Computed values

wurtzite GaN (P63mc), Fe on Ga's site next to S on N's site, charge 0, spin 2, about Cs symmetry, nucleus: Ga with 4 N at 1.92 to 1.97 Å, 2.88 Å from the atom with the most spin, mean of 2 alike
functional: DD-PBE0 on HSE06 geometries
remark: the isotropic part lacks core polarization
isotropic ⁶⁹Ga hyperfine coupling a: 4.55 MHz
axial ⁶⁹Ga hyperfine coupling b (A∥ = a + 2b): 0.69 MHz

beta-Ga<sub>2</sub>O<sub>3</sub> (#12), nearest-neighbor In<sub>Ga</sub>–V<sub>Ga</sub> pair, charge -2, spin 1/2, on the Ga site with 4 O at a mean 1.84 Å and the Ga site with 6 O at a mean 2.00 Å, about Cs symmetry, nucleus: Ga with 4 O at 1.83 to 1.87 Å, 4.29 Å from the atom with the most spin
functional: PBEsol on HSE06 geometries
remark: the isotropic part lacks core polarization
isotropic ⁶⁹Ga hyperfine coupling a: -7.39 MHz
axial ⁶⁹Ga hyperfine coupling b (A∥ = a + 2b): 0.46 MHz

zincblende GaAs (#216), nearest-neighbor Be<sub>Ga</sub>–O<sub>As</sub> pair, charge -1, spin 1/2, about Cs symmetry, nucleus: Ga with 4 As at 2.45 to 2.46 Å, 4.05 Å from the atom with the most spin, mean of 2 alike
functional: DD-PBE0 on HSE06 geometries
remark: this charge is never the stable one; the isotropic part lacks core polarization
isotropic ⁶⁹Ga hyperfine coupling a: 138 MHz
axial ⁶⁹Ga hyperfine coupling b (A∥ = a + 2b): 5.13 MHz

cubic GaP, nearest-neighbor N<sub>P</sub>–O<sub>P</sub> pair, charge 0, spin 1/2, about Cs symmetry, nucleus: Ga with 1 N at 2.05 Å and 2 P at 2.43 Å, with the most spin
functional: HSE06
remark: the isotropic part lacks core polarization
isotropic ⁶⁹Ga hyperfine coupling a: 2344 MHz
axial ⁶⁹Ga hyperfine coupling b (A∥ = a + 2b): 77.0 MHz